Simulation summary

Crystal & System & Theory & Remark & Result \\
\hline
ScCp3 adsorbed on Sc/Si-terminated ScSi(010) (axes c < a < b) & - & r2SCAN+rVV10//rev-vdW-DF2 & the same calculation in rev-vdW-DF2 missed its lab check & adsorption energy (negative if bound) -1.60 eV; formation energy (against Sc(s), CH4(g) and H2(g)) 15.03 eV \\
acetic acid adsorbed on hydroxylated monoclinic HfO2(-111), with 2.3 terminal OH, 2.3 bridging OH and 2.3 H2O per nm² & associative (non-dissociative) adsorption at 0.76 nm⁻² & RPA@PBEsol//r2SCAN+rVV10 & not checked against measurements; at best metastable, as a reacted form is lower in r2SCAN+rVV10 & adsorption energy (negative if bound) -1.24 eV \\
EtOH adsorbed on TiN(111), with a full layer of O in the places of the next N & associative (non-dissociative) adsorption at 1.08 nm⁻² & rev-vdW-DF2 & not checked against measurements; an idealized termination & adsorption energy (negative if bound) -0.42 eV \\
HfCl$_{4}$/wz-ZnO(10$\bar{1}$0), hydroxylated (terminal OH: 3.0 nm⁻², bridging OH: 3.0 nm⁻², H$_{2}$O: 3.0 nm⁻²) & associative (non-dissociative) adsorption at 0.75 nm⁻² & rev-vdW-DF2//r2SCAN+rVV10 & not checked against measurements; a bond of the surface opens & adsorption energy (negative if bound) -1.70 eV \\
IrF3 adsorbed on Al/Ir-terminated IrAl(110) & - & r2SCAN+rVV10//rev-vdW-DF2 & the same calculation in rev-vdW-DF2 missed its lab check & adsorption energy (negative if bound) -5.52 eV; formation energy (against Ir(s), HF(g) and H2(g)) -0.04 eV \\
Ni(PF3)4 adsorbed on hydroxylated α-Al2O3(0001), with 15.3 bridging OH per nm² & coverage 0.73 per nm², intact & r2SCAN+rVV10 & not checked against measurements & adsorption energy (negative if bound) -0.75 eV \\
atomic chlorine adsorbed on the GaAs(110) surface with one OH on each topmost Ga atom and one H on each topmost As atom & coverage of 0.74 × 10¹⁴ cm⁻² & RPBE-D3//r2SCAN+rVV10 & not checked against measurements; a bond of the surface opens & adsorption energy (negative if bound) -2.40 eV; adsorption energy (against half a free Cl2 molecule) -1.10 eV \\
acetic acid adsorbed on a free monolayer of WS2 & coverage 0.72 per nm², intact & r2SCAN+rVV10 & not checked against measurements & adsorption energy (negative if bound) -0.31 eV \\
HCl adsorbed on Mo(110) with an C precoverage of 5.3 nm⁻² & lateral cell area: 1.12 nm² & r2SCAN+rVV10//rev-vdW-DF2 & the same calculation in rev-vdW-DF2 missed its lab check on clean surfaces; an adsorbed state may be short-lived; the layer has a lower arrangement that the search missed & adsorption energy (negative if bound) -0.45 eV; change in adsorption energy from the clean surface (positive if weaker) -0.01 eV \\
Hhfac adsorbed on Ir(111) & Hhfac: hexafluoroacetylacetone (enol) & optB88-vdW//rev-vdW-DF2 & the same calculation in rev-vdW-DF2 missed its lab check & adsorption energy (negative if bound) -1.73 eV; formation energy (against H2O(g), CH4(g), HF(g) and H2(g)) 7.81 eV \\
atomic I adsorbed on Si-terminated tetragonal MoSi2(112) precovered with 7.3 Si per nm² & 1.24 nm² cell & RPBE//rev-vdW-DF2 & the same calculation in rev-vdW-DF2 missed its lab check on clean surfaces; the surface itself rearranges; the layer rearranges into a lower form than its reference; the search may have missed a lower arrangement of the layer & adsorption energy (negative if bound) -2.10 eV; change in adsorption energy from the clean surface (positive if weaker) 0.22 eV \\
NMe3 adsorbed on Co(0001), with a full layer of H in fcc hollows & associative (non-dissociative) adsorption at 1.19 nm⁻² & r2SCAN+rVV10 & not checked against measurements; at best metastable, as a reacted form is lower in r2SCAN+rVV10 & adsorption energy (negative if bound) -0.58 eV \\